{"compound": "free-standing ZrO2 slab (parent phase: monoclinic P21/c, orientation: (001), cation layers: 6)", "system": "2×1 cell, bare, 1 Sr_Zr + 1 V_O per 54 Å² cell, dopants in the second cation layer", "method": "one-shot HSE06 on r2SCAN+rVV10 orbitals and geometries", "remark": "the same calculation in r2SCAN+rVV10 missed its lab check; the doped film is only metastable with the dopants in the middle", "strontium segregation energy relative to the mid-slab position, negative values favorable [eV per Sr]": -0.920}